With r2SCAN meta-GGA, we obtain for the N-terminated rock-salt TaN(111) / Al-terminated θ-CuAl2(110) junction (listed from the bottom up, matched at 7:3 surface cells, strained by up to 1.6%, each crystal's close-packed rows turned from the last one's by 17°) (remark: an idealized interface; a layer is distorted or partly rebuilt) a shortest N(lower TaN)–Cu(upper CuAl2) interatomic distance of 2.71 Å and a shortest Ta(lower TaN)–Cu(upper CuAl2) interatomic distance of 2.68 Å.